| compound | symmetry | case | functional | result |
|---|---|---|---|---|
| Ti3PtC | R-3c | - | r2SCAN | E_form -0.9 eV atom⁻¹ |
| Hf3ZrO8 | P1 | - | r2SCAN | total magnetic moment per atom 0.0 μB/atom |
| Sc2Zr3N4 | C2/m | - | r2SCAN | logarithmic average phonon frequency ω_log in r2SCAN 32.2 meV; intrinsic London penetration depth calculated with r²SCAN 57 nm; intrinsic coherence length ξ0 from r²SCAN 180 nm; r2SCAN superconducting gap anisotropy on the Fermi surface 62 %; r2SCAN product λ⟨ω²⟩ of EPC constant and mean square phonon frequency 856 meV² |
| GaCr(BO3)2 | R-3 | - | r2SCAN+U | maximum local magnetic moment 2.48 μB; spontaneous magnetization 0.41 T; energy by which FM order is favored over the best competing order 1 meV per magnetic atom |
| TiFe7 | Im-3m | - | r2SCAN | ρ_calc 7.58 g cm⁻³; energy above the lowest-energy combination of other phases 25 meV/atom; E_coh per atom 4.72 eV atom⁻¹; DOS at the Fermi level 0.75 per eV per atom |
| (001) Na2SnS2 surface | Pnma | - | r2SCAN+rVV10 | surface energy γ 0.3 J m⁻² |
| barium nickelate | P6_3cm | - | DD-r2SCANH with spin-orbit coupling | DD-r²SCANH Eg(min. direct) − Eg(fundamental) 0.00 eV |
| (101) CsPO2N2H4 surface | P4_32_12 | - | r2SCAN | surface energy γ 0.2 J m⁻² |
| Gd2W3O12 | Pbcn | - | r2SCAN+U | frequency of the lowest-lying optic mode at the zone centre 27 cm⁻¹ |
| Ba3Sc(CO3)F7 | Cmcm | (131) surface | r2SCAN+rVV10 | surface energy γ 0.6 J m⁻² |
| Cu2SiTe3 | Imm2 | - | r2SCAN, intrinsic part, bands filled at 300 K | SHC for spin along the spin-current direction (r2SCAN) 129 ħ/e S/cm; σSH (r2SCAN) 118 ħ/e S/cm |
| Rh4SnSb | Cmcm | - | r2SCAN, from the Fermi surface | average plasma frequency 3.06 eV |